Within LAK on r2SCAN geometries, an O atom (bonded to 2 In and 1 Zn; 3.55 Å from the defect) at an O vacancy (charge +2; the missing O was bonded to 2 Ga and 2 Zn; nearest metals Ga at 2.1 Å, Zn at 2.2 Å, Zn at 2.3 Å, Ga at 2.3 Å and In at 3.4 Å) in amorphous InGaZnO4 (cooled at 3 K/ps) (remark: such values missed their lab check; a learned potential made the glass) is found to have a ¹⁷O quadrupole coupling C_Q (eQV_zz/h) of 5.03 MHz.